First-principles data

PBEsol gives the zinc-blende phase of Al0.75Sc0.25N in which beryllium substitutes for 4.17% of the cations and oxygen for 4.17% of the anions (stress-free, one quasi-random Al34Sc12Be2N46O2 cell) (remark: the same calculation in HSE06 missed its lab check) a calculated band gap (counting any defect levels) of 2.80 eV. LDA gives layered hexagonal (held flat) ZnO with Li on 8.33% of the cation sites and In on 8.33% of the cation sites (stress-free, one quasi-random Zn40Li4In4O48 cell) (remark: the same calculation in HSE06 missed its lab check) a calculated band gap (counting any defect levels) of 0.65 eV. DD-PBE0 on r²SCAN+rVV10 geometries predicts that the perovskite phase of CaTiO3 ((001) film at +2% biaxial strain, space group Pmn21) (remark: not checked against measurements) has a calculated band gap of 4.23 eV. HSE06 on r²SCAN+rVV10 geometries gives tetragonal (P42/nmc) HfO2 with Ce on 6.25% of the cation sites (clamped to the polar phase's (111) plane at 0% biaxial strain, in its own lowest orientation, one quasi-random Hf30Ce2O64 cell) (remark: not checked against measurements) a calculated band gap (counting any defect levels) of 4.26 eV. HSE06 on r²SCAN+rVV10 geometries gives tetragonal (P42/nmc) ZrO2 with In on 3.12% of the cation sites and Ta on 3.12% of the cation sites (stress-free, one quasi-random Zr30InTaO64 cell) (remark: not checked against measurements) a calculated band gap (counting any defect levels) of 5.56 eV. r2SCAN predicts that titanium-doped zinc blende GaN, 12.5% of cation sites, with vacancy compensation on 4.17% of cation sites (stress-free, one quasi-random Ga40Ti6N48 cell) (remark: the same calculation in HSE06 missed its lab check) has a calculated band gap (counting any defect levels) of 1.73 eV. HSE06 on r²SCAN+rVV10 geometries gives tetragonal (P42/nmc) ZrO2 with Sc on 6.25% of the cation sites and compensating vacancies on 1.56% of the O sites (clamped to the polar phase's (111) plane at +2% biaxial strain, in its own lowest orientation, one quasi-random Zr30Sc2O63 cell) (remark: not checked against measurements; the tetragonal cell is distorted, and is tetragonal only on average) a calculated band gap (counting any defect levels) of 5.43 eV. HSE06 on r²SCAN+rVV10 geometries gives the antipolar o-phase of HfO2 with space group P 2_1/b 2_1/c 2_1/a (Pbca) (clamped to the polar phase's (001) plane at +2% biaxial strain, in its own lowest orientation) (remark: not checked against measurements) a calculated band gap of 5.98 eV. HSE06 on r²SCAN+rVV10 geometries gives Y-doped polar orthorhombic Hf0.5Zr0.5O2 (Pca2₁) with Y on 6.25% of cation sites and charge-compensating vacancies on 1.56% of O sites (stress-free, one quasi-random Hf15Zr15Y2O63 cell, uniform polarization reversal with oxygen crossing the cation planes, through Pbcm) a calculated band gap (at the transition state) of 4.86 eV. HSE06 on r²SCAN+rVV10 geometries gives Al:Hf0.5Zr0.5O2 in the antipolar Pbca phase, 12.5 cation% Al, with compensating V_O on 3.12% of O sites (stress-free, one quasi-random Hf14Zr14Al4O62 cell) (remark: not checked against measurements) a calculated band gap (counting any defect levels) of 5.39 eV. HSE06 on r²SCAN+rVV10 geometries predicts that a stack of MoS2, MoS2 and WS2 (bottom to top) in AbA BcB CbC stacking (sites lettered from the bottom, anions in capitals, strained to a common lattice) (remark: not checked against measurements) has a calculated band gap of 1.52 eV. HSE06 on r²SCAN+rVV10 geometries predicts that polar orthorhombic HfO2 (space group 29) with a cation-site Te fraction of 3.12% (stress-free, one quasi-random Hf31TeO64 cell, lowest unconstrained path found for polarization reversal in 32 formula units) has a calculated band gap (at the transition state) of 4.88 eV. HSE06 on r²SCAN+rVV10 geometries gives rutile TiO2 with 1 Be for Ti and 2 interstitial H in 8 formula units (lowest arrangement found, stress-free, space group P1) (remark: not checked against measurements; the rutile cell is partly reconstructed) a calculated band gap of 3.91 eV. r2SCAN predicts that zinc blende AlN with Yb on 33.3% of the cation sites (stress-free, one quasi-random Al32Yb16N48 cell) (remark: the same calculation in HSE06 missed its lab check; 4f levels left out) has a calculated band gap (counting any defect levels) of 3.19 eV. HSE06 on r²SCAN+rVV10 geometries gives erbium-doped wurtzite GaN (16.7% of cation sites) (stress-free, one quasi-random Ga40Er8N48 cell) (remark: this method missed its lab check; 4f levels left out) a calculated band gap (counting any defect levels) of 3.19 eV. HSE06 on r²SCAN+rVV10 geometries predicts that Ba-substituted m-phase ZrO2 (P21/c) with a Ba cation fraction of 3.12% and a compensating O-vacancy fraction of 1.56% (clamped to the polar phase's (001) plane at +1% biaxial strain, in its own lowest orientation, one quasi-random Zr31BaO63 cell) (remark: not checked against measurements) has a calculated band gap (counting any defect levels) of 5.25 eV.